Calculated properties

PBEsol run on Cs2BiSbS4 (space group R3m), (2+2) SL finished: hole effective mass (harmonic mean over directions) = 2.094 m0
rev-vdW-DF2 run on In2SeSH2 (space group P1), (1+1) SL finished: average electron effective mass = 0.27 m0
vdW-DF-C09 run on HfZrTiN (space group Cm), (2+2) SL (remark: doubtful: it includes the strain energy of another functional's geometry) finished: E_f = -1.13 eV per atom
HSE06 run on TaTi (space group P-6m2), 3 + 3 superlattice finished: N(E) within ~0.4 eV of EF = 0.915 states/eV per atom
BLYP run on ScWFe (space group Imma) finished: N(E) within ~0.4 eV of EF = 0.857 states/eV per atom, spin polarisation of the electronic states near the Fermi level = -8.02 %, maximum site-projected spin moment = 0.673 Bohr magnetons
r2SCAN run on VAg2 (space group C2/m) finished: computed Eg = 0.00 eV
r2SCAN run on RuPSe (space group P2_1/c) finished: average electron effective mass = 1.19 m0
PBEsol run on MoWB2O8 (space group P-4), (2+2) SL finished: average volume per atom = 16.1 A^3/atom